ZnScNb<sub>2</sub>N<sub>5</sub> [R3m] by DFT-r2SCAN -> volume 11.0 A^3/atom
MnNi<sub>2</sub> [I4/mmm] by DFT-r2SCAN -> volume 11.3 A^3/atom
α-AlF3 [R-3c] by diffusion Monte Carlo on cohesion (with LDA's fixed nodes, against r2SCAN) -> DMC correction to E<sub>coh</sub> 0.06 eV per atom
Y4B3C4 [P-1] by r2SCAN+rVV10 -> E<sub>form</sub> -0.63 eV per atom
NaAgSn<sub>2</sub>F<sub>10</sub>·2H<sub>2</sub>O [C2/m] by DFT-r2SCAN -> bulk modulus B 21 GPa
TiTaS<sub>6</sub> [P-1] by DFT-r2SCAN -> maximum local moment m<sub>max</sub> 0.36 μB, spontaneous magnetization 0.00 T, min(E<sub>non</sub>-FM) − E<sub>FM</sub> -27 meV per magnetic atom
Cr<sub>5</sub>O<sub>12</sub> [R-3], transition: Néel by HSE06 fit to orders -> HSE06 Weiss constant from a fit to ordered spin states -63 K
Co<sub>3</sub>TeO<sub>5</sub> [P-1] by r2SCAN+U+rVV10 -> ρ<sub>calc</sub> 6.08 g/cm^3, energy relative to competing phases 147 meV atom⁻¹
RhF<sub>2</sub> [P2<sub>1</sub>/c] by HSE06 fit to orders, Monte Carlo (remark: classical, and 35 K with the quantum factor) -> antiferromagnetic ordering temperature T_N by HSE06 total-energy mapping 12 K
Sr<sub>2</sub>Co<sub>2</sub>ScN<sub>3</sub> [Cmc2<sub>1</sub>] by DFT-r2SCAN -> calculated minimum direct band gap 0.26 eV
Cu<sub>3</sub>Si<sub>4</sub>O<sub>10</sub>(OH)<sub>2</sub> [P-1] by r2SCAN+U+rVV10 -> volume 10.7 A^3/atom
Fe<sub>3</sub>CoAl<sub>4</sub> [P4/mmm], double counting: fixed, bands: r2scan, kelvin: 600 by r2SCAN+DMFT at 600 K with a fixed double counting, paramagnetic -> paramagnetic DMFT band gap 0.0 eV, maximum persistent local moment μ<sub>loc</sub> (one Cartesian component, paramagnetic DMFT) 1.09 μB, largest single-axis instantaneous local moment from dynamical mean-field theory 1.88 μB
Cu<sub>3</sub>NbTe<sub>4</sub> [P3m1] by r2SCAN+rVV10 -> bulk modulus B 65 GPa
Mo<sub>4</sub>Co<sub>4</sub>Si<sub>7</sub> [I4/mmm] by DFT-r2SCAN -> maximum local moment m<sub>max</sub> 0.35 μB, spontaneous magnetization 0.00 T, absolute spin polarisation at the Fermi level 0.00 %, min(E<sub>non</sub>-FM) − E<sub>FM</sub> -4 meV per magnetic atom
NbAu<sub>4</sub> [I4/m] by the learned potential PET-MAD, at its own relaxed structure and not DFT's -> mean atomic volume of the MLFF-optimized structure 17.56 A^3/atom, MLIP formation energy (MLIP-relaxed structures) -0.034 eV per atom, formation energy with respect to competing phases, with relaxations and energies from the same ML interatomic potential 57 meV atom⁻¹
Li<sub>2</sub>CuFeO<sub>4</sub> [P2/c] by r2SCAN+U -> volume 9.0 A^3/atom